DFT results

Al4GaIn3As8 (Pm); PBEsol (remark: doubtful); static dielectric constant 14.2
SrHOI (C2/m); PBEsol; static dielectric constant 7.5
SnCs2F6 (P-3m1); PBEsol; static dielectric constant 7.6
ordered Zn0.25Cd0.75Se2 (R-3); PBEsol (remark: doubtful); static dielectric constant 21.2